DFT results

Compound & Space group & Functional & NLO coefficient d_powder [pm/V] & Largest nonlinear optical coefficient d with fundamental and second harmonic polarised in the same direction [pm/V] & Miller's ratio [pm/V] \\
\hline
4H-aluminium nitride & - & r2SCAN & 0.87 & 1.86 & 0.025 \\
Cu2BeSiSe4 & I-42m & r2SCAN & 0.99 & 1.36 & 0.003 \\
CuAl3As2Se2 & P-4m2 & r2SCAN & 7.85 & 10.7 & 0.027 \\
Al2TeSe2 & I41md & r2SCAN & 1.82 & 4.41 & 0.020 \\